DFT results

[r²SCAN + spin-orbit coupling] C15H12O2S [P-1]: spin splitting ΔE_VB = 0.00 meV, valence-band spin-splitting strength α_v = 0.00 eV Å, spin splitting of the conduction band = 0.00 meV, spin-splitting coefficient α_CB = 0.00 eV Å
[DFT-r2SCAN] orthorhombic Y2RhAuIn4 [No. 38]: hyperbolic spectral bandwidth Δ(ħω) = 0.00 eV, average interband ε₂ between 800 and 2500 nm = 29
[DFT-r2SCAN] orthorhombic Mg8PtSn2 [No. 71]: formation energy from the elements = -0.3 eV/atom
[DFT-r2SCAN] hexagonal Y3Ag3Zn2 [No. 189]: wavelength of the reflectance dip = 650 nm, dip reflectivity R_dip = 50 %
[r²SCAN+rVV10 shifted to the HSE06 gap] rhombohedral cadmium(II) sulfide (CdS) [No. 160]: refractive index extrapolated to infinite wavelength = 2.29, ε_∞ = 5.24, n(589 nm) = 2.50, Δn(λ → ∞) = 0.004, birefringence at a wavelength of 589 nm = 0.002, direct absorption onset at α = 1 μm⁻¹ = 2.21 eV [measured: CdS (P63mc): refractive index = 2.44 (single crystal, at 633 nm, light polarisation listed as parallel, [100] acoustic wave), electronic permittivity = 5.26, size of the birefringence = 0.014 (single crystal, at 550 nm)]
[r²SCAN+rVV10] trigonal KNaPuBr6 [No. 163]: μ_0M_s = 0.15 T
[r²SCAN shifted to the HSE06 gap + spin-orbit coupling] tetragonal Sr5Bi2O2 [No. 123]: computed blueshift of the absorption onset from the bandgap = 0.18 eV, direct absorption onset at α = 10 μm⁻¹ = 1.83 eV, direct-transition absorption coefficient α(589 nm) = 13 per μm, photovoltaic efficiency limit of a 0.5 μm film from direct optical transitions = 19.5 %
[DFT-r2SCAN] cubic Ba2ScOsO6 [No. 225]: asymptotic Curie temperature = -476 K